At the TASK level, near-interfacial O-site C in a heterostructure of amorphous Al2O3 on bixbyite-phase In2O3(001) (0.4 Å into the a-Al2O3 from interface 1) (remark: one site in one model; a metastable level in HSE06; the same calculation in HSE06 missed its lab check) shows a (-1/-2) charge-transition level measured from the valence-band top of bixbyite In2O3 of 1.68 eV.